Calculated properties

tetragonal Cs2TlMnCl6 [P4/mmm, no. 123] was studied in HSE06 hybrid DFT, where its calculated E_gap equals 0.00 eV. Within r2SCAN meta-GGA, tetragonal Hf2TiNbGe2 [P-4m2, no. 115] is found to have a calculated E_gap of 0.00 eV.